r²SCAN gives MgCdZn2O4 (space group I-42m) a stiffness matrix element C11 of 159 GPa, a stiffness matrix element C12 of 122 GPa, a stiffness matrix element C13 of 119 GPa, a stiffness matrix element C33 of 143 GPa, a stiffness matrix element C44 of 55.9 GPa and a stiffness matrix element C66 of 59.0 GPa.

r²SCAN predicts that Au1 Mg2 Rh2 Sc5 (space group P4/mbm, no. 127) has a stiffness matrix element C11 of 103 GPa, a stiffness matrix element C12 of 65.3 GPa, a stiffness matrix element C13 of 73.2 GPa, a stiffness matrix element C33 of 128 GPa, a stiffness matrix element C44 of 44.5 GPa and a stiffness matrix element C66 of 26.6 GPa.

r²SCAN predicts that S4 Si1 Zn2 (space group I-42m, no. 121) has a stiffness matrix element C11 of 76.5 GPa, a stiffness matrix element C12 of 27.3 GPa, a stiffness matrix element C13 of 44.4 GPa, a stiffness matrix element C33 of 76.1 GPa, a stiffness matrix element C44 of 44.8 GPa and a stiffness matrix element C66 of 32.7 GPa.

r²SCAN gives Mg1 O3 Pd1 (space group R3c, no. 161) a stiffness matrix element C11 of 307 GPa, a stiffness matrix element C12 of 127 GPa, a stiffness matrix element C13 of 138 GPa, a stiffness matrix element C33 of 262 GPa, a stiffness matrix element C44 of 129 GPa and a stiffness matrix element C14 of -21.0 GPa.